Rh(111) with adsorbed RhO(CH₂CHCH₂) by optB88-vdW//rev-vdW-DF2 (remark: the same calculation in rev-vdW-DF2 missed its lab check) => energy of formation from Rh(s), CH₄(g), H₂O(g) and H₂(g) 3.19 eV